We ran PBEsol on HSE06 geometries on the Mg-Ca pair (Mg_Ga–Ca_Ga) in wurtzite GaN (P63mc) (charge -1, spin 1/2, about Cs symmetry, nucleus: N with 4 Ga at 1.93 to 1.97 Å, 2.9 Å from the atom with the most spin, mean of 2 alike) and found that its ¹⁴N Fermi contact hyperfine constant is 2.43 MHz, its ¹⁴N anisotropic hyperfine constant b (A∥ = a + 2b) is 3.09 MHz, its quadrupolar coupling constant CQ for nitrogen-14 is 0.29 MHz and its Voronoi spin population of the atom is 0.058 electrons. We ran PBEsol on HSE06 geometries on a substitutional Hg dopant (Hg_Ge) in diamond-cubic Ge (at the measured lattice, charge -1, spin 1/2, about Cs symmetry, nucleus: Ge with 4 Ge at 2.43 to 2.46 Å, 6.26 Å from the atom with the most spin) (remark: probably depends on the cell's size; sensitive to the k-mesh) and found that its Voronoi spin population of the atom is 0.014 electrons. We ran PBEsol on an ordered alloy with antimony at a site fraction x = 1/16 on the ruthenium sublattice of Ru (P63/mmc) (neutral Ru15Sb supercell, space group P-6m2, uniaxial tension along [0001], all other stress components relaxed) and found that its tensile stress (true) at 12.5% extension is 35.4 GPa and its tensile stress (true) at 15% extension is 33.8 GPa. When an O dangling bond (backed by one Al) with added H near the interface of amorphous Al2O3 on monolayer WSe2 (1.0 Å from interface 2 on the amorphous Al2O3 side) is calculated with r²SCAN+rVV10 (remark: one site in one model; a nearby site is lower; a lower state of another sort isn't counted; includes a wider rearrangement of the stack; the defect moves or rebonds away from this site; a lower structure may be missing; not checked against measurements), the E_bind (free H atom reference, >0 = bound), EF = E_VBM of single-layer WSe2 is 4.55 eV, the energy to remove the bound H as a free atom, with EF at mid-gap in monolayer WSe2 is 3.84 eV and the atomic H binding energy (positive if bound), EF at the CBM of single-layer WSe2 is 3.14 eV.